DFT results

Within RPBE on rescaled r²SCAN geometries, a free-standing 0.44 nm thick (100) film of Ru2Si (Pnma) (10 atomic layers, both faces Ru-terminated and cut 0.18 Å above the next Si layer) (remark: functionals differ widely on its moments) is found to have a largest local magnetic moment on any atom of 0.20 μ_B, a minimum atomic magnetic moment m_min (negative when opposite to the largest moment) of -0.01 μ_B and a net magnetic moment per 10-atom cell (sum of atomic moments) of 0.86 μ_B.